First-principles data

V₅Mo₃ intermetallic in P4/mmm, hafnium atom occupying a molybdenum lattice site (Hf_Mo) (site 2 of 2), 1 in 12 | r2SCAN meta-GGA | cell parameter a 3.055 Å | unit-cell edge length c 12.18 Å | ⟨dNN⟩ (dopant site, 8-fold coordination) 2.719 Å | ΔV_atom/V_atom 1.286 %
InSnSb in P3m1, Ga substituting for Sn, 25% Ga | DFT-LDA | mean density of states in a window of roughly ±0.4 eV centred on EF 0.407 states/eV per atom